DFT results

Q: What does r²SCAN on HSE06 geometries give for a gold dopant on a silicon site (AuSi) in 4H-SiC (4H polytype, charge -1, spin 1, on the hexagonal site of Si, about Cs symmetry, nucleus: Si with 4 C at 1.82 to 1.89 Å, 3.16 Å from the atom with the most spin) (remark: the ground state is unsure; the isotropic part lacks core polarization)?
A: The isotropic hyperfine interaction with the ²⁹Si nucleus is 7.73 MHz and the ²⁹Si anisotropic hyperfine parameter b (with A∥ = a + 2b) is 0.25 MHz.

Q: What does r²SCAN on HSE06 geometries give for a complex of a substitutional antimony impurity and a substitutional selenium impurity (SbSi–SeSi) in Si (charge 0, spin 1/2, about C3v symmetry, nucleus: Si with 4 Si at 2.36 Å, 4.46 Å from the atom with the most spin, mean of 3 alike) (remark: probably depends on the cell's size; the isotropic part lacks core polarization)?
A: The isotropic hyperfine interaction with the ²⁹Si nucleus is -14.3 MHz and the ²⁹Si anisotropic hyperfine parameter b (with A∥ = a + 2b) is 0.11 MHz.